{"compound": "Sr2Mg4Sn3Bi", "space_group": "P-4m2", "method": "DFT (r2SCAN)", "Sn 5s electron count per atom (filled states)": 1.7, "centre of gravity of the occupied Sn 5s states with respect to the Fermi energy [eV]": -7.39, "Sn 5p electron count per atom (filled states)": 4.2, "centre of gravity of the occupied Sn 5p states with respect to the Fermi energy [eV]": -2.08, "Bi 6s electron count per atom (filled states)": 1.9, "centre of gravity of the occupied Bi 6s states with respect to the Fermi energy [eV]": -11.39}
{"compound": "C12H30N8O6Pt", "space_group": "P-1", "method": "r²SCAN+rVV10", "Pt 5d electron count per atom (filled states)": 8.5, "centre of gravity of the occupied Pt 5d states with respect to the top of the valence band [eV]": -1.72, "C 2p electron count per atom (filled states)": 2.5, "centre of gravity of the occupied C 2p states with respect to the top of the valence band [eV]": -6.32, "O 2p electron count per atom (filled states)": 4.9, "centre of gravity of the occupied O 2p states with respect to the top of the valence band [eV]": -4.63}
{"compound": "C14H15BrN2O", "space_group": "P21", "method": "r²SCAN+rVV10", "C 2p electron count per atom (filled states)": 2.8, "centre of gravity of the occupied C 2p states with respect to the top of the valence band [eV]": -4.80, "H 1s electron count per atom (filled states)": 0.7, "centre of gravity of the occupied H 1s states with respect to the top of the valence band [eV]": -5.58, "O 2p electron count per atom (filled states)": 4.8, "centre of gravity of the occupied O 2p states with respect to the top of the valence band [eV]": -3.26}
{"compound": "Ba2InBiO", "space_group": "P21/m", "method": "r²SCAN+rVV10", "Bi 6s electron count per atom (filled states)": 1.7, "centre of gravity of the occupied Bi 6s states with respect to the top of the valence band [eV]": -10.50, "Bi 6p electron count per atom (filled states)": 4.2, "centre of gravity of the occupied Bi 6p states with respect to the top of the valence band [eV]": -1.82, "O 2p electron count per atom (filled states)": 5.1, "centre of gravity of the occupied O 2p states with respect to the top of the valence band [eV]": -3.63}
{"compound": "ScPd9Ga2", "space_group": "P4/mmm", "method": "DFT (r2SCAN)", "Sc 3d electron count per atom (filled states)": 1.7, "centre of gravity of the occupied Sc 3d states with respect to the Fermi energy [eV]": -2.47, "Pd 4d electron count per atom (filled states)": 9.3, "centre of gravity of the occupied Pd 4d states with respect to the Fermi energy [eV]": -2.70, "Ga 4s electron count per atom (filled states)": 1.2, "centre of gravity of the occupied Ga 4s states with respect to the Fermi energy [eV]": -6.20}
{"compound": "Sr2RhZn4Ga3", "space_group": "P-4m2", "method": "DFT (r2SCAN)", "Rh 4d electron count per atom (filled states)": 8.7, "centre of gravity of the occupied Rh 4d states with respect to the Fermi energy [eV]": -1.89, "Zn 3d electron count per atom (filled states)": 10, "centre of gravity of the occupied Zn 3d states with respect to the Fermi energy [eV]": -7.35, "Ga 4s electron count per atom (filled states)": 1.6, "centre of gravity of the occupied Ga 4s states with respect to the Fermi energy [eV]": -6.37}
{"compound": "C7H6N6O2", "space_group": "P-1", "method": "r²SCAN+rVV10", "C 2p electron count per atom (filled states)": 2.7, "centre of gravity of the occupied C 2p states with respect to the top of the valence band [eV]": -5.19, "H 1s electron count per atom (filled states)": 0.6, "centre of gravity of the occupied H 1s states with respect to the top of the valence band [eV]": -6.49, "O 2p electron count per atom (filled states)": 4.4, "centre of gravity of the occupied O 2p states with respect to the top of the valence band [eV]": -3.81}
{"compound": "KLa2OsO6", "space_group": "P21/c", "method": "DFT (r2SCAN)", "K 3p electron count per atom (filled states)": 5.9, "centre of gravity of the occupied K 3p states with respect to the top of the valence band [eV]": -12.92, "La 5d electron count per atom (filled states)": 1.1, "centre of gravity of the occupied La 5d states with respect to the top of the valence band [eV]": -3.65, "La 4f electron count per atom (filled states)": 0.2, "centre of gravity of the occupied La 4f states with respect to the top of the valence band [eV]": -2.69}
{"compound": "TlThF5", "space_group": "P21/c", "method": "DFT (r2SCAN)", "Th 5f electron count per atom (filled states)": 0.5, "centre of gravity of the occupied Th 5f states with respect to the top of the valence band [eV]": -2.73, "F 2p electron count per atom (filled states)": 5.5, "centre of gravity of the occupied F 2p states with respect to the top of the valence band [eV]": -2.52}
{"compound": "NiCu4Zn4", "space_group": "I4/mmm", "method": "DFT (r2SCAN)", "Ni 3d electron count per atom (filled states)": 9.1, "centre of gravity of the occupied Ni 3d states with respect to the Fermi energy [eV]": -1.66, "Cu 3d electron count per atom (filled states)": 9.8, "centre of gravity of the occupied Cu 3d states with respect to the Fermi energy [eV]": -3.30, "Zn 3d electron count per atom (filled states)": 10, "centre of gravity of the occupied Zn 3d states with respect to the Fermi energy [eV]": -7.81}
{"compound": "MgFe2RuC", "space_group": "P4/mmm", "method": "DFT (r2SCAN)", "Fe 3d electron count per atom (filled states)": 6.6, "centre of gravity of the occupied Fe 3d states with respect to the Fermi energy [eV]": -2.82, "Ru 4d electron count per atom (filled states)": 7.4, "centre of gravity of the occupied Ru 4d states with respect to the Fermi energy [eV]": -2.54, "C 2p electron count per atom (filled states)": 3.5, "centre of gravity of the occupied C 2p states with respect to the Fermi energy [eV]": -5.35}
{"compound": "SrScAu2Ga2", "space_group": "P-3m1", "method": "DFT (r2SCAN)", "Ga 4p electron count per atom (filled states)": 2.8, "centre of gravity of the occupied Ga 4p states with respect to the Fermi energy [eV]": -2.44}
{"compound": "Tl2AgScF6", "space_group": "Fm-3m", "method": "DFT (r2SCAN)", "Sc 3d electron count per atom (filled states)": 1.0, "centre of gravity of the occupied Sc 3d states with respect to the top of the valence band [eV]": -4.77, "F 2p electron count per atom (filled states)": 5.6, "centre of gravity of the occupied F 2p states with respect to the top of the valence band [eV]": -3.93}
{"compound": "PdPtAu", "space_group": "C2/m", "method": "DFT (r2SCAN)", "Pd 4d electron count per atom (filled states)": 9.3, "centre of gravity of the occupied Pd 4d states with respect to the Fermi energy [eV]": -2.36, "Pt 5d electron count per atom (filled states)": 9.0, "centre of gravity of the occupied Pt 5d states with respect to the Fermi energy [eV]": -2.78, "Au 5d electron count per atom (filled states)": 9.7, "centre of gravity of the occupied Au 5d states with respect to the Fermi energy [eV]": -4.07}
{"compound": "Sr3CuGa3", "space_group": "C2/m", "method": "DFT (r2SCAN)", "Cu 3d electron count per atom (filled states)": 9.7, "centre of gravity of the occupied Cu 3d states with respect to the Fermi energy [eV]": -3.11, "Ga 4s electron count per atom (filled states)": 1.5, "centre of gravity of the occupied Ga 4s states with respect to the Fermi energy [eV]": -5.84, "Ga 4p electron count per atom (filled states)": 2.8, "centre of gravity of the occupied Ga 4p states with respect to the Fermi energy [eV]": -1.57}
{"compound": "C2H6NI2", "space_group": "P-1", "method": "r²SCAN+rVV10", "C 2p electron count per atom (filled states)": 2.8, "centre of gravity of the occupied C 2p states with respect to the top of the valence band [eV]": -6.32, "H 1s electron count per atom (filled states)": 0.6, "centre of gravity of the occupied H 1s states with respect to the top of the valence band [eV]": -6.70, "N 2p electron count per atom (filled states)": 3.3, "centre of gravity of the occupied N 2p states with respect to the top of the valence band [eV]": -8.45}